Task: estimate the ωB97M-V//ωB97X-D3(BJ) result for gaseous BCl2(NEt2) (name: dichloro(diethylamino)borane) (remark: the ion is at best metastable).
Answer: B 2p share of the extra electron's orbital in the relaxed anion 38 %, B 2s share of the extra electron's orbital in the relaxed anion 17 %, Cl 3p share of the extra electron's orbital in the relaxed anion 14 %, N 2p share of the extra electron's orbital in the relaxed anion 11 %, share of the extra electron's orbital in the relaxed anion that lies outside the free atoms' occupied shells 14 % and root-mean-square radius of the extra electron's orbital in the relaxed anion 2.2 Å

Task: estimate the ωB97M-V//ωB97X-D3(BJ) result for gaseous BCl2(NHtBu) (name: (tert-butylamino)dichloroborane) (remark: the ion is at best metastable).
Answer: B 2p share of the extra electron's orbital in the relaxed anion 38 %, B 2s share of the extra electron's orbital in the relaxed anion 18 %, Cl 3p share of the extra electron's orbital in the relaxed anion 17 %, N 2p share of the extra electron's orbital in the relaxed anion 6 %, H 1s share of the extra electron's orbital in the relaxed anion 5 % and share of the extra electron's orbital in the relaxed anion that lies outside the free atoms' occupied shells 14 %

Task: estimate the ωB97M-V//ωB97X-D3(BJ) result for gaseous BMe(PH3) (name: methyl(phosphine)boron).
Answer: B 2p share of the extra electron's orbital in the relaxed anion 43 %, B 2s share of the extra electron's orbital in the relaxed anion 21 %, H 1s share of the extra electron's orbital in the relaxed anion 16 %, share of the extra electron's orbital in the relaxed anion that lies outside the free atoms' occupied shells 14 % and root-mean-square radius of the extra electron's orbital in the relaxed anion 2.2 Å

Q: What does ωB97M-V//ωB97X-D3(BJ) give for gaseous B(SiH3)Cl2 (name: dichloro(silyl)borane)?
A: The B 2p share of the extra electron's orbital in the relaxed anion is 52 %, the Cl 3p share of the extra electron's orbital in the relaxed anion is 17 %, the H 1s share of the extra electron's orbital in the relaxed anion is 8 %, the share of the extra electron's orbital in the relaxed anion that lies outside the free atoms' occupied shells is 17 % and the root-mean-square radius of the extra electron's orbital in the relaxed anion is 1.9 Å.